Calculated properties

| Crystal | System | Method | Remark | Stiffness matrix element C11 [GPa] | Stiffness matrix element C12 [GPa] | Stiffness matrix element C13 [GPa] | Stiffness matrix element C33 [GPa] | Stiffness matrix element C44 [GPa] |
|---|---|---|---|---|---|---|---|---|
| wurtzite Al0.67Sc0.33N with La on 16.7% of the cation sites | (0001) film at +1% biaxial strain, one quasi-random Al24Sc16La8N48 cell, single domain | r2SCAN+rVV10 | not checked against measurements | 205 | 122 | 113 | 188 | 76 |